formula; space group; system; theory; remark; result
RhY3Ge3; P-1, No. 2; -; HSE; -; density of states within about 0.4 eV of the Fermi level 0.413 states/eV per atom
Ir2Nb5Ta; P-4m2, No. 115; neutral iridium on the tantalum site, 32-atom cell; r²SCAN; -; density of states within about 0.4 eV of the Fermi level 0.713 states/eV per atom
MnZr3Sc3As2; P31m, No. 157; -; HSE; doubtful: this method may have relaxed the cell to another structure than the given one; density of states within about 0.4 eV of the Fermi level 0.790 states/eV per atom
IrNb; P4/mmm, No. 123; substitutional lutetium on the niobium site, 12.5% Lu; v2-sregTM; -; density of states within about 0.4 eV of the Fermi level 0.750 states/eV per atom
AlB2-type magnesium diboride; P6/mmm, No. 191; substitutional tantalum on the magnesium site, 1 in 18; vdW-DF3-opt1; -; density of states within about 0.4 eV of the Fermi level 0.217 states/eV per atom
Al6IrSi2; P31m, No. 157; -; r²SCAN; doubtful; density of states within about 0.4 eV of the Fermi level 0.243 states/eV per atom
Ni2Co2Hf3Si5; Pmm2, No. 25; neutral silicon on the cobalt site (next to 2 Hf and 6 Si), 24-atom cell; r2SCAN+rVV10; -; density of states within about 0.4 eV of the Fermi level 0.213 states/eV per atom
HfRu2In; P4/mmm; neutral Hf vacancy, 32-atom cell; r2SCAN+D3(BJ)-ATM; -; density of states within about 0.4 eV of the Fermi level 0.790 states/eV per atom
LiMn3S4F2; P-3m1; Sn substituting for Mn (next to 3 F and 3 S), 1 in 9; LDA; -; "density of states within about 0.4 eV of the Fermi level 0.288 states/eV per atom; spin polarisation near the Fermi level 10.12 %; net spin moment of the cell 32.39 μB; largest spin moment on one atom 4.484 μB"
NaCl-type scandium monoselenide; -; substitutional vanadium on the scandium site, 1 in 16; r2SCAN+rVV10; -; "density of states within about 0.4 eV of the Fermi level 0.589 states/eV per atom; spin polarisation near the Fermi level 2.88 %; net spin moment of the cell 2.867 μB; largest spin moment on one atom 2.614 μB"
Ni2PtSi3; R3m, No. 160; substitutional tin on the silicon site (site 1 of 3), 1 in 12; r²SCAN; -; density of states within about 0.4 eV of the Fermi level 0.384 states/eV per atom
KNa2; P63/mmc; neutral Na-on-K antisite, 36-atom cell; r²SCAN; -; density of states within about 0.4 eV of the Fermi level 0.549 states/eV per atom